Calculated properties

Compound & Case & Functional & Remark & Integrated IR absorption intensity per cell, polarised along the surface normal [km/mol] \\
\hline
AlN(10-10), with one OH on each top Al and one H on each top N & band of the bend of OH bonded to Al and Hf (the lower in wavenumber of 2 such; one mode per cell) at the reacting site after the step O-H* + HfCl4 → O-HfCl3* + HCl, 0.9 nm² cell & r2SCAN+rVV10 & not checked against measurements; the product may have lower forms; less sure, as it couples to atoms that were held & 0.0 \\